[r2SCAN+rVV10] CsAgZnI₄ in P2₁/m, monoclinic: I 5p orbital occupancy per atom = 5.6, normalized first moment of the occupied I 5p projected density of states about the VBM = -1.78 eV
[r2SCAN] Ba₂Pt₄Ga₃Al in P4̄m2, tetragonal: Ba 5p orbital occupancy per atom = 5.9, DOS-weighted average of E − EF over occupied Ba 5p states = -13.30 eV, Pt 5d orbital occupancy per atom = 9.1, DOS-weighted average of E − EF over occupied Pt 5d states = -3.42 eV, Ga 4s orbital occupancy per atom = 1.4, DOS-weighted average of E − EF over occupied Ga 4s states = -6.53 eV
[r2SCAN] Cu2P in Fm-3m: Cu 3d orbital occupancy per atom = 9.7, DOS-weighted average of E − EF over occupied Cu 3d states = -3.37 eV, P 3p orbital occupancy per atom = 4.3, DOS-weighted average of E − EF over occupied P 3p states = -4.50 eV
[r2SCAN] V6CrRh in Cmmm: V 3d orbital occupancy per atom = 4.0, DOS-weighted average of E − EF over occupied V 3d states = -1.56 eV, Cr 3d orbital occupancy per atom = 5.3, DOS-weighted average of E − EF over occupied Cr 3d states = -1.58 eV, Rh 4d orbital occupancy per atom = 8.2, DOS-weighted average of E − EF over occupied Rh 4d states = -3.82 eV